LaFeAl11 in C2/m; r2SCAN; mean Bader charge (La) 1.27 e; mean Bader charge (Fe) -2.01 e; mean Bader charge (Al) 0.07 e
RbSb2S4 in P-1; r²SCAN+rVV10; mean Bader charge (Rb) 0.84 e; mean Bader charge (Sb) 1.22 e; mean Bader charge (S) -0.82 e